First-principles data

ordered Cd0.25Hg0.5Zn0.25Te [Cm] / DFT-r2SCAN / mean distance from Te to its 4 nearest neighbours 2.796 Å
LiCuIn2TeSe3 [Cm] / DFT-HSE06 / mean distance from Te to its 4 nearest neighbours 2.718 Å / mean distance from Se to its 4 nearest neighbours 2.560 Å
Cu2MgSiS2Te2 [C2] / DFT-r2SCAN / mean distance from Te to its 4 nearest neighbours 2.626 Å
Hg4Mg2Te5Se [Cm] / DFT-HSE06 / mean distance from Te to its 4 nearest neighbours 2.823 Å / mean distance from Se to its 4 nearest neighbours 2.663 Å
Zn2Cd2Mg2TeSe5 [Pm] / DFT-r2SCAN / mean distance from Te to its 4 nearest neighbours 2.690 Å / mean distance from Se to its 4 nearest neighbours 2.584 Å
Cd3STeSe [Cm] / DFT-PBEsol / mean distance from Te to its 4 nearest neighbours 2.770 Å / mean distance from Se to its 4 nearest neighbours 2.630 Å
ordered Mg0.2Cd0.8Te0.4S0.6 [Cm] / DFT-r2SCAN / mean distance from Te to its 4 nearest neighbours 2.798 Å / mean distance from S to its 4 nearest neighbours 2.555 Å
Mg3Te2S [Cm] / rVV10 / mean distance from Te to its 4 nearest neighbours 2.834 Å / mean distance from S to its 4 nearest neighbours 2.522 Å
Mg3Zn3S2TeSe3 [Cm] / DFT-r2SCAN / mean distance from Te to its 4 nearest neighbours 2.630 Å / mean distance from Se to its 4 nearest neighbours 2.539 Å
ordered Cd0.5Zn0.5S0.25Te0.5Se0.25 [Pm] / DFT-HSE06 / mean distance from Te to its 4 nearest neighbours 2.711 Å / mean distance from Se to its 4 nearest neighbours 2.611 Å
GaHg2CuTe3S [Cm] / DFT-r2SCAN / mean distance from Te to its 4 nearest neighbours 2.727 Å
Cd3Hg3Se2TeS3 [Cm] / DFT-r2SCAN / mean distance from Te to its 4 nearest neighbours 2.792 Å / mean distance from S to its 4 nearest neighbours 2.582 Å
Hg2OTe [Cm] / DFT-r2SCAN / mean distance from Te to its 4 nearest neighbours 2.822 Å
HgZn3Te4 [Cm] / DFT-HSE06 / mean distance from Te to its 4 nearest neighbours 2.709 Å
InSbTe2Se [P2_1/m] / r²SCAN+D3(BJ) / mean distance from Te to its 4 nearest neighbours 3.049 Å
Ge2SnTe4 [C2/m] / DFT-PBEsol / mean distance from Te to its 4 nearest neighbours 2.940 Å